HSE06 hybrid DFT gives H_i at the a-SiO2/a-InGaZnO4 interface (model no. 2) (1.5 Å into the amorphous SiO2 from interface 1, bonded to 1 O at charge +1, bonded to 1 O at charge -1) (remark: one site in one model; shallow levels aren't counted; its depth differs with its charge) a Fermi-level-independent charge state in the band gap of amorphous InGaZnO4 of 1 e.
HSE06 hybrid DFT gives Ti replacing Ga near the interface of an amorphous Al2O3 layer on amorphous InGaZnO4 (2.2 Å into the amorphous InGaZnO4 from interface 1) (remark: one site in one model; shallow levels aren't counted) a Fermi-level-independent charge state in the band gap of amorphous InGaZnO4 of 1 e.
TASK gives Sn on Ga's site near the interface of amorphous HfO2 on amorphous InGaZnO4 (6.2 Å into the amorphous InGaZnO4 from interface 1) (remark: one site in one model; shallow levels aren't counted) a Fermi-level-independent charge state in the band gap of amorphous InGaZnO4 of 1 e.